DFT results

[transition-state theory on r2SCAN+rVV10] clean (110) facet of Mo, reaction MoOCl4 → MoCl4* + O* at a full inhibitor layer of butanethiol (bound by BuSH → C4H9S* + ½ H2; 5.9 per nm²), 10 Pa gas pressure, 1.54 nm² cell (remark: not checked against measurements; each molecule is taken to wait as the bound ion; from a constrained structure, not a true saddle; the adsorbed precursor is ionized, so this holds only at about one per cell; the inhibitors move aside, over an unknown barrier; the top may be a constrained point on the way into the layer; with estimated vibrations): Arrhenius activation energy for reaction from the adsorbed state (400 °C) = 1.20 eV, log10 of the frequency factor for reaction of the adsorbed molecule in s⁻¹ at 400 °C = 12.2, log10 k_fwd (k_fwd in s⁻¹, adsorbed reactant) at 400 °C = 3.2, base-10 logarithm of the per-site forward rate in s⁻¹ at 400 °C, assuming no reverse reaction = 3.1
[scalar-relativistic r2SCAN] an isolated pair of neutral Ge and Sb atoms, lowest electronic state found: E_HOMO at R = 0.7 Å = -2.35 eV, E_HOMO at R = 0.8 Å = -2.09 eV, E_HOMO at R = 0.9 Å = -2.31 eV, E_HOMO at R = 1 Å = -2.74 eV, E_HOMO at R = 1.1 Å = -3.24 eV, E_HOMO at R = 1.2 Å = -3.74 eV
[HSE06+rVV10 on r2SCAN+rVV10 geometries] one Ga atom on free-standing monolayer 1H-WSe2 with one Se vacancy in the upper face (remark: the same calculation in r2SCAN+rVV10 missed its lab check): binding energy at the global-minimum site with respect to the free atom, positive if bound = 2.55 eV, saddle-point energy for permeation relative to the free atom = 1.68 eV, energy relative to an adatom on the pristine sheet at its deepest site = -1.65 eV, energy relative to an adatom on the pristine sheet at the transition state for passing through = 2.59 eV
[r2SCAN on HSE06 geometries] zircon-type HfSiO4, aluminum at the silicon position, charge 0, spin 1/2, about Cs symmetry, nucleus: Si with 4 O at 1.62 to 1.64 Å, 3.95 Å from the atom with the most spin (remark: a lower, rearranged state exists): Voronoi atomic spin population ρ = 0.000 electrons
[rev-vdW-DF2] CH2C(N)NH2 adsorbed on the Ni/Si termination of NiSi(111): closest C(ads)–Si(surf) contact = 1.97 Å, closest N(ads)–Si(surf) contact = 1.75 Å, closest N(ads)–Ni(surf) contact = 1.98 Å, intra-adsorbate C–H bond length = 1.10 Å, d_C–C of the adsorbed species = 1.49 Å, longest intra-adsorbate C-N bond length = 1.35 Å
[RPBE on rescaled r2SCAN geometries] cubic Ta (Im-3m, No. 229), freestanding 1.17-nm-thick (110)-oriented thin film, 5 layers of atoms, upper face decorated with ordered oxygen adatoms (6.5 nm⁻²), J ∥ [1-1-1], T = 300 K (remark: not checked against measurements): ballistic conductance per unit width for a Fermi level shift of -0.2 eV = 15.6 G₀/nm, ballistic conductance per unit width for a Fermi level shift of -0.1 eV = 15.3 G₀/nm, ballistic conductance per unit width for a Fermi level shift of +0.1 eV = 14.4 G₀/nm, ballistic conductance per unit width for a Fermi level shift of +0.2 eV = 14.0 G₀/nm
[DFT-r2SCAN] amorphous ternary oxide containing indium and zinc in a mole ratio of 1 to 5, O atom (bonded to 2 In and 3 Zn at 1.95 to 2.52 Å), quenched sample no. 1, free of defects (remark: such values missed their lab check; a learned potential made the glass): ¹⁷O quadrupole coupling C_Q (eQV_zz/h) = -1.70 MHz, η_Q = 0.41
[rev-vdW-DF2] NO adlayer on the Si-terminated TiSi(210) surface (b < c < a), A = 0.97 nm² (remark: not checked against measurements; the surface itself rearranges; at best metastable in rev-vdW-DF2): mean energy of adsorption per adsorbed species at 12.3 nm⁻² (more negative = stronger binding, zero = unbound) = -2.17 eV